According to LAK on r2SCAN geometries, a Zn atom (bonded to 4 O; 3.39 Å from the defect) at an O vacancy (charge 0; the missing O was bonded to 2 Ga and 1 Zn; nearest metals Ga at 1.3 Å, Zn at 1.9 Å, Ga at 2.5 Å, Ga at 3.1 Å and Zn at 3.4 Å) in InGaZnO4 in the amorphous phase (remark: such values missed their lab check; a learned potential made the glass) has a ⁶⁷Zn quadrupole coupling C_Q (eQV_zz/h) of -17.6 MHz.